Computed values

1. a-SiBCN (8 at.% H, Si<sub>28</sub>B<sub>24</sub>N<sub>54</sub>C<sub>8</sub>H<sub>10</sub> supercell), reaction Si-N + H2 → Si-H + H-N of one molecule with one Si-N bond, at one 1.9 Å bond picked for a low product, with the attacked Si bonded to 3 N and 1 C, and the leaving N to 1 B and 2 Si at angles of 103° and 154° to the bond: rev-vdW-DF2 on r2SCAN+rVV10 geometries (remark: barely checked against measurements; the glass is a bond-switching model; other bonds change too; this glass's gap and easiest reactions may be those of defects; probably about 0.2 eV too low, to judge by coupled cluster on molecules) E<sub>TS</sub> (vs. free gas + empty glass) 1.56 eV, activation energy E<sub>a</sub> from the lowest-energy pre-reaction state at the bond 0.09 eV
2. a-Al<sub>2</sub>O<sub>3</sub> (7.2 OH/nm²), reaction O-H* + AlMe3 → O-AlMe2* + CH4 (AlMe3 = trimethylaluminium) at a full inhibitor layer of (dimethylamino)trimethylsilane (bound by SiMe3(NMe2) + H* → SiC3H9* + C2H7N; 2.7 per nm²), less one molecule per cell,, 1.11 nm² periodic slab model: r2SCAN+rVV10 (remark: not checked against measurements; one patch of a glass that a learned potential made; the slab has a lower form) apparent barrier (transition state vs. separated reactants) -1.63 eV, surface reaction barrier starting from the adsorbed state 0.17 eV, shift of the transition-state energy by the inhibitor, inhibited less uninhibited surface, each at its best site -0.10 eV, ΔE, separated reactants → adsorbed products -3.66 eV, E(separated products) − E(separated reactants) -3.42 eV
3. a-SiO<sub>2</sub> (4.1 OH/nm²), reaction O-H* + TaCl5 → O-TaCl4* + HCl at a full inhibitor layer of (dimethylamino)trimethylsilane (bound by SiMe3(NMe2) + H* → SiC3H9* + C2H7N; 2.8 per nm²), less one molecule per cell,, 1.45 nm² periodic slab model: HSE06-D3(BJ)//r2SCAN+rVV10 (remark: not checked against measurements; one patch of a glass that a learned potential made; the slab has a lower form) apparent barrier (transition state vs. separated reactants) -0.05 eV, surface reaction barrier starting from the adsorbed state 0.89 eV, shift of the transition-state energy by the inhibitor, inhibited less uninhibited surface, each at its best site 0.40 eV, ΔE, separated reactants → adsorbed products -0.58 eV, E(separated products) − E(separated reactants) -0.21 eV
4. pristine W(110), reaction HfCp(NMe2)3 → C11H22HfN3* + H* (by C-H scission; HfCp(NMe2)3 = (cyclopentadienyl)tris(dimethylamido)hafnium) at a full inhibitor layer of butylphosphonic acid (bound by BuPO3H2 → PC4H10O3* + ½ H2; 5.4 per nm²), 1.48 nm² periodic slab model: rev-vdW-DF2//r2SCAN+rVV10 (remark: not checked against measurements; a surface atom is drawn up, over an unknown barrier; from a constrained structure, not a true saddle) apparent barrier (transition state vs. separated reactants) 9.70 eV, surface reaction barrier starting from the adsorbed state 10.31 eV, shift of the transition-state energy by the inhibitor, inhibited less uninhibited surface, each at its best site 12.37 eV
5. a-HfO<sub>2</sub> (6.7 OH/nm²), reaction [C2H5O]* + HfCl4 → Cl* + [C2H5O]HfCl3 at a full inhibitor layer of ethanol (bound by EtOH + OH* → C2H5O* + H2O; 5.9 per nm²), less one molecule per cell,, 1.19 nm² periodic slab model: HSE06-D3(BJ)//r2SCAN+rVV10 (remark: not checked against measurements; from a constrained structure, not a true saddle; one patch of a glass that a learned potential made; the top may be a constrained point on the way into the layer) apparent barrier (transition state vs. separated reactants) -0.73 eV
6. a-Si<sub>3</sub>N<sub>4</sub> slab terminated by NH<sub>2</sub> (4.3 nm⁻²) and NH (4.3 nm⁻²), reaction [C5H7O2]* + HfCl4 → Cl* + [C5H7O2]HfCl3 at a full inhibitor layer of acetylacetone (enol) (bound by Hacac + NH2* → C5H7O2* + NH3; 3.4 per nm²), 1.16 nm² periodic slab model: r2SCAN+rVV10 (remark: not checked against measurements; its edge-sharing tetrahedra may be unusually reactive; one patch of a glass that a learned potential made; the slab has a lower form) apparent barrier (transition state vs. separated reactants) 1.73 eV, surface reaction barrier starting from the adsorbed state 3.20 eV, ΔE, separated reactants → adsorbed products -1.87 eV, E(separated products) − E(separated reactants) -0.54 eV
7. non-crystalline CaMgSi<sub>2</sub>O<sub>6</sub>, reaction Si-O + H2O → Si-OH + H-O of one molecule with one Si-O bond, average of 3 typical bonds: rev-vdW-DF2 on r2SCAN+rVV10 geometries (remark: barely checked against measurements; a learned potential made the glass; probably about 0.2 eV too low, to judge by coupled cluster on molecules; the search is unsure in glasses with a metal; at some sites the attacked bond doesn't fully break; at some sites a higher saddle may lie on the way; at some sites it includes a lasting rearrangement of the glass) E<sub>TS</sub> (vs. free gas + empty glass) 1.20 eV
8. bare Pt(111), reaction MoCl5 → MoCl4* + Cl* at a full inhibitor layer of bis(dimethylamino)dimethylsilane (bound by SiMe2(NMe2)2 → SiC6H17N2* + ½ H2; 1.2 per nm²), 1.67 nm² cell: rev-vdW-DF2//r2SCAN+rVV10 (remark: not checked against measurements; its electronic state is in doubt) apparent barrier (transition state vs. separated reactants) -2.87 eV, surface reaction barrier starting from the adsorbed state 0.16 eV, shift of the transition-state energy by the inhibitor, inhibited less uninhibited surface, each at its best site -0.51 eV
9. CH<sub>2</sub>-bridged OSG (SiCOH) with CH<sub>2</sub> at 25% of the bridging sites (modeled as Si<sub>32</sub>C<sub>16</sub>O<sub>48</sub>H<sub>32</sub>), reaction Si-C + HF → Si-F + H-C of one molecule with one Si-C bond, for one representative 1.85 Å Si–C bond, attacked Si coordinated by 2 O and 2 C, leaving C by 2 H and 2 Si, at 105°, 109° and 118° to the breaking bond: r2SCAN+rVV10 (remark: barely checked against measurements; the glass is a bond-switching model; probably about 0.2 eV too low, to judge by coupled cluster on molecules) E<sub>TS</sub> (vs. free gas + empty glass) 1.50 eV, activation energy E<sub>a</sub> from the lowest-energy pre-reaction state at the bond 2.06 eV
10. bare Ru(0001), reaction MoCl5 → MoCl4* + Cl* at a full inhibitor layer of trimethoxy(propyl)silane (bound by Si(nPr)(OMe)3 → SiC6H15O3* + ½ H2; 1.9 per nm²), less one molecule per cell,, 1.57 nm² cell: r2SCAN+rVV10 (remark: not checked against measurements) apparent barrier (transition state vs. separated reactants) -6.06 eV, surface reaction barrier starting from the adsorbed state 0.18 eV, shift of the transition-state energy by the inhibitor, inhibited less uninhibited surface, each at its best site -0.24 eV
11. B- and P-doped silica glass with B:P:Si = 3:2:14 (simulated as Si<sub>28</sub>B<sub>6</sub>P<sub>4</sub>O<sub>75</sub>), reaction B-O + H2 → B-H + H-O of one molecule with one B-O bond, local environment of one typical 1.35 Å bond: 3 O around the attacked B, 1 B and 1 Si around the departing O, with a 149° bond angle at the latter: PBE0-D3(BJ) on r2SCAN+rVV10 geometries (remark: barely checked against measurements; the glass is a bond-switching model; probably about 0.2 eV too low, to judge by coupled cluster on molecules; the attacked bond doesn't fully break) E<sub>TS</sub> (vs. free gas + empty glass) 2.09 eV, activation energy E<sub>a</sub> from the lowest-energy pre-reaction state at the bond 2.20 eV
12. bare TiSi<sub>2</sub> (C54) (001), reaction Hf(NMe2)4 → C8H23HfN4* + H* (by C-H scission; Hf(NMe2)4 = tetrakis(dimethylamido)hafnium) at a full inhibitor layer of 3-hexyne (bound by hexyne → C6H9* + H*; 2.6 per nm²), less one molecule per cell,, 1.57 nm² periodic slab model: optB88-vdW//r2SCAN+rVV10 (remark: not checked against measurements; from a constrained structure, not a true saddle; the slab has a lower form) apparent barrier (transition state vs. separated reactants) -0.70 eV, surface reaction barrier starting from the adsorbed state 1.19 eV, shift of the transition-state energy by the inhibitor, inhibited less uninhibited surface, each at its best site 1.60 eV
13. amorphous hydrogenated silicon carbonitride (a-SiCN:H) containing 39 at.% hydrogen (Si<sub>36</sub>N<sub>22</sub>C<sub>28</sub>H<sub>54</sub> model), reaction Si-CH3 + HF → Si-F + CH4 of one molecule with one Si-CH3 bond, for one representative 1.87 Å Si–C bond, attacked Si coordinated by 2 N and 2 C, leaving C by 3 H and 1 Si, at 107°, 111° and 115° to the breaking bond: rev-vdW-DF2 on r2SCAN+rVV10 geometries (remark: barely checked against measurements; the glass is a bond-switching model; probably about 0.2 eV too low, to judge by coupled cluster on molecules) E<sub>TS</sub> (vs. free gas + empty glass) 1.53 eV, activation energy E<sub>a</sub> from the lowest-energy pre-reaction state at the bond 1.17 eV
14. amorphous MoO3 with 4.1 OH per nm² (a model of molybdenum's native oxide), reaction O-H* + HfCp(OMe)3 → O-Hf(C5H5)(OMe)2* + MeOH (HfCp(OMe)3 = (cyclopentadienyl)trimethoxohafnium), 1.46 nm² cell: optB88-vdW//r2SCAN+rVV10 (remark: r2SCAN+rVV10 missed its lab check on barriers; from a constrained structure, not a true saddle; one patch of a glass that a learned potential made) apparent barrier (transition state vs. separated reactants) -1.15 eV
15. pristine Mo(110), reaction Ta(NMe2)5 → TaC8H24N4* + C2H6N* (Ta(NMe2)5 = pentakis(dimethylamido)tantalum), 1.12 nm² periodic slab model: RPBE//r2SCAN+rVV10 (remark: r2SCAN+rVV10 missed its lab check on barriers; the saddle may be that of another motion) apparent barrier (transition state vs. separated reactants) 1.98 eV
16. organosilicate glass (SiCOH) with CH3/Si = 1/3 (Si<sub>30</sub>C<sub>10</sub>O<sub>55</sub>H<sub>30</sub> model), reaction Si-O + H2O → Si-OH + H-O of one molecule with one Si-O bond, scissile bond 1.63 Å, one site picked for low product energy, Si reaction center bound to 3 O and 1 C, departing O bound to 2 Si at 151° from the scissile bond: r2SCAN on r2SCAN+rVV10 geometries (remark: barely checked against measurements; the glass is a bond-switching model; probably about 0.2 eV too low, to judge by coupled cluster on molecules) E<sub>TS</sub> (vs. free gas + empty glass) 1.14 eV, activation energy E<sub>a</sub> from the lowest-energy pre-reaction state at the bond 0.96 eV
17. non-crystalline SiC hydrogenated to 42 at.% H (cell formula Si<sub>40</sub>C<sub>44</sub>H<sub>60</sub>), reaction Si-H + NH3 → Si-NH2 + H2 of one molecule with one Si-H bond, local environment of one 1.5 Å bond selected for an energetically low transition state: target Si linked to 1 H and 3 C, outgoing H to 1 Si: r2SCAN on r2SCAN+rVV10 geometries (remark: barely checked against measurements; the glass is a bond-switching model; other bonds change too; probably about 0.2 eV too low, to judge by coupled cluster on molecules) E<sub>TS</sub> (vs. free gas + empty glass) 1.75 eV, activation energy E<sub>a</sub> from the lowest-energy pre-reaction state at the bond 1.80 eV
18. stepped (000-1) surface of 4H-SiC (bilayer step height), all other surface sites capped by H, reaction NH3(g) → NH2* + H* (dissociative adsorption) at two neighbouring atoms of a step's edge (bare Si and bare Si), 2.62 nm² simulation cell: ωB97M-V//r2SCAN+rVV10 (remark: r2SCAN+rVV10 missed its lab check on barriers; a spin crossing wasn't calculated; a structure isn't fully relaxed; its electronic state is in doubt) apparent activation energy (TS relative to the separated reactants) -1.47 eV
19. pristine TiN(100), reaction [Cl]* + Ru(EtCp)2 → EtCp* + [Cl]Ru(EtCp) (Ru(EtCp)2 = bis(ethylcyclopentadienyl)ruthenium) at a full inhibitor layer of chlorotrimethylsilane (bound by SiMe3Cl → SiC3H9* + Cl*; 2.2 per nm²), 1.78 nm² periodic slab model: rev-vdW-DF2//r2SCAN+rVV10 (remark: not checked against measurements; from a constrained structure, not a true saddle; the reference layer relaxed to a lower form) apparent barrier (transition state vs. separated reactants) 2.81 eV, surface reaction barrier starting from the adsorbed state 3.51 eV
20. a-Ta<sub>2</sub>O<sub>5</sub> (4.7 OH/nm²), reaction Ru(tmm)(CO)3 → Ru(tmm)(CO)2* + CO (Ru(tmm)(CO)3 = tricarbonyl(trimethylenemethane)ruthenium) at a full inhibitor layer of (dimethylamino)trimethylsilane (bound by SiMe3(NMe2) + H* → SiC3H9* + C2H7N; 3.9 per nm²), 1.27 nm² periodic slab model: r2SCAN+rVV10 (remark: not checked against measurements; from a constrained structure, not a true saddle; one patch of a glass that a learned potential made; the slab has a lower form) apparent barrier (transition state vs. separated reactants) 5.40 eV, surface reaction barrier starting from the adsorbed state 5.94 eV, shift of the transition-state energy by the inhibitor, inhibited less uninhibited surface, each at its best site 4.71 eV
21. pristine Cu(111), reaction TaCl5 → TaCl4* + Cl* at a full inhibitor layer of butanethiol (bound by BuSH → C4H9S* + ½ H2; 6.1 per nm²), less one molecule per cell,, 1.48 nm² periodic slab model: rev-vdW-DF2//r2SCAN+rVV10 (remark: not checked against measurements) apparent barrier (transition state vs. separated reactants) 0.61 eV, surface reaction barrier starting from the adsorbed state 1.25 eV, shift of the transition-state energy by the inhibitor, inhibited less uninhibited surface, each at its best site 1.37 eV, ΔE, separated reactants → adsorbed products 0.51 eV
22. a-TiO<sub>2</sub> (4.1 OH/nm²), reaction O-H* + MoO2Cl2 → O-MoO2Cl* + HCl at a full inhibitor layer of trimethoxy(propyl)silane (bound by Si(nPr)(OMe)3 + H* → SiC5H13O2* + CH4O; 2.0 per nm²), less one molecule per cell,, 1.46 nm² periodic slab model: optB88-vdW//r2SCAN+rVV10 (remark: not checked against measurements; one patch of a glass that a learned potential made) apparent barrier (transition state vs. separated reactants) -0.19 eV, surface reaction barrier starting from the adsorbed state 1.02 eV, shift of the transition-state energy by the inhibitor, inhibited less uninhibited surface, each at its best site 0.58 eV, ΔE, separated reactants → adsorbed products -0.70 eV, E(separated products) − E(separated reactants) -0.18 eV
23. a-WO<sub>3</sub> with 4.1 OH/nm² (W native oxide model), reaction O-H* + HfCl4 → O-HfCl3* + HCl at a full inhibitor layer of acetic acid (bound by AcOH + OH* → C2H3O2* + H2O; 3.4 per nm²), less one molecule per cell,, 1.46 nm² periodic slab model: optB88-vdW//r2SCAN+rVV10 (remark: not checked against measurements; one patch of a glass that a learned potential made) apparent barrier (transition state vs. separated reactants) -0.56 eV, shift of the transition-state energy by the inhibitor, inhibited less uninhibited surface, each at its best site 0.22 eV, ΔE, separated reactants → adsorbed products -0.60 eV